Calculations on a neutral Ta vacancy defect (Vac_Ta) (15-fold site) in Ta4Co3 (#191) (28-atom host supercell) with r2SCAN+rVV10 yield a density of states within about 0.4 eV of the Fermi level of 0.943 states/eV per atom.
Calculations on BaTa2As2O11 (#166) with r2SCAN+D3(BJ) yield a theoretical widest gap near the Fermi level of 3.340 eV and a theoretical gap between filled and empty levels of 3.340 eV.
Calculations on neutral antisite Zr on the Hf sublattice (Zr_Hf) (next to 4 S) in ordered Hf0.75Zr0.25S1.75Te0.25 (#6) (24-atom simulation cell, with respect to the elemental phases) with r²SCAN (remark: doubtful: it includes the strain energy of another functional's geometry) yield a formation energy of -0.04 eV.
Calculations on a freestanding sheet of Janus SnSSe (3-layer stack) with r2SCAN+D3(BJ) yield a mean distance to the nearest neighbour of 2.627 Å, a height between the outermost atoms of 15.25 Å and a mean spacing of the layers of 6.105 Å.
With r²SCAN, we obtain for the (100) face of YPt2GaSi (#129) (thickness t = 8.3 Å) a mean distance to the nearest neighbour of 2.527 Å, a distance between the film's outermost nuclei of 6.580 Å and a shortest distance between two atoms of 2.335 Å.
Calculations on Au2CuAlTe4 (I-42m) with r²SCAN yield a lattice constant a of 6.016 Å and a lattice constant c of 12.63 Å.
Calculations on Mn3V2PtC2 (#8) with GGA-PBEsol yield a formation energy of -0.33 eV/atom.
Calculations on Bi substituting for Zn (Bi_Zn) (site 1 of 5) in MgZn5SeTe5 (#1) (1 out of 10) with LDA yield a theoretical widest gap near the Fermi level of 0.927 eV and a theoretical gap between filled and empty levels of 0.000 eV.
Calculations on ordered GaP0.4As0.4Sb0.2 (#5) with MACE-MPA-0+D3(BJ) (machine-learned potential) yield a formation energy of -0.31 eV/atom.
Calculations on the (100) surface of Ba2TbNbO6 (I4/m) (5.9 Å film) with r²SCAN yield an ionization energy of 2.59 eV.
With r²SCAN, we obtain for V8Sn (#139) a volume of 14.2 Å³/atom.
Calculations on a neutral Ga vacancy defect (Vac_Ga) in ordered Ba0.5Ca0.5GaSi (#194) (36-atom simulation cell, with respect to the elemental phases) with r2SCAN-L (remark: doubtful: it includes the strain energy of another functional's geometry) yield a formation energy of 1.34 eV.
With GGA-PBEsol, we obtain for the (100) face of Cs2MgI4 (#139) (thickness t = 11.6 Å) an ionization energy of 5.21 eV.
Calculations on the (010) surface of HgTl2SnI4 (C2/m) (11.6 Å film) with HSE yield a surface energy of 0.12 J/m2.
Calculations on Sc6Fe3Zn3B2C (#12) with r²SCAN (remark: doubtful: the cell and its end members may not have kept one structure) yield an energy of mixing from Sc2FeZnC and Sc2FeZnB in the P4/mmm structure of -5.057 meV/atom.
With AM05, we obtain for a neutral F interstitial (F_i) in NaCaYF6 (#143) (27-atom host supercell) a net spin moment of the cell of 1 μB and a largest spin moment on one atom of 0.548 μB.